Calculated properties

We ran r²SCAN+rVV10 on an O atom (in a molecule with no bond to the surface; bonded to H and C; donating an H bond to O) of intact adsorbed HCOOH on hydroxylated α-Al2O3(0001), with 15.3 bridging OH per nm² (coverage 0.73 per nm²) and found that its bond length O-H is 1.06 Å, its bond length O-C is 1.30 Å, its hydrogen-bond length from H to its acceptor (donated to O) is 1.43 Å and its height above the adsorbate-free surface's top heavy atom is 2.4 Å.
We ran r²SCAN+rVV10 on a surface O atom (bonded to H and Hf, and to Hf of the adsorbate; donating an H bond to O; 0.3 Å above the adsorbate-free surface's top heavy atom) beside intact adsorbed HfCl4 on hydroxylated monoclinic HfO2(-111), with 2.3 terminal OH and 2.3 bridging OH per nm² (coverage 0.76 per nm²) (remark: partly dissociated, with a bond stretched by over 18%; at best metastable, as a reacted form is lower; a bond of the surface opens) and found that its bond length O-H is 0.99 Å, its bond length O-Hf is 2.16 Å, its bond length O-Hf (to the adsorbate) is 2.01 Å and its hydrogen-bond length from H to its acceptor (donated to O) is 1.77 Å.
When an O atom (in C6H20HfN3O3Zr; bonded to H, Hf and Zr) of the adsorbed product of the step Hf-O-H* + Zr(NMe2)4 → Hf-O-Zr(NMe2)3* + HNMe2 (earlier: HfCl4 binds at O-H and loses Cl as HCl, then H2O replaces the grafted group's Cl with OH, releasing HCl (three times)) on hydroxylated α-cristobalite SiO2(101) (single silanols, 4.9 OH/nm²) (surface coverage 0.61 nm⁻²) is calculated with r²SCAN+rVV10 (remark: the product may have lower forms), the bond length O-H is 0.96 Å, the bond length O-Hf is 2.02 Å, the bond length O-Zr is 2.38 Å and the height above the adsorbate-free surface's top heavy atom is 2.5 Å.
We ran r²SCAN+rVV10 on an O atom (in C5H8InO3; bonded to H and In; accepting an H bond from O) of the adsorbed product of the step O-In(acac)2* + H2O → O-In(OH)(acac)* + Hacac (earlier: In(acac)3 binds at O-H and loses acac as Hacac) on amorphous InGaZnO4 bearing 6.9 OH groups per square nanometer (surface coverage 0.86 nm⁻²) (remark: one small patch, and a learned potential made the glass; the surface is metastable, as it has a lower form; the product may have lower forms) and found that its bond length O-H is 0.96 Å, its bond length O-In is 2.02 Å, its hydrogen-bond length from H to its acceptor (accepted from O) is 2.02 Å and its height above the adsorbate-free surface's top heavy atom is 2.3 Å.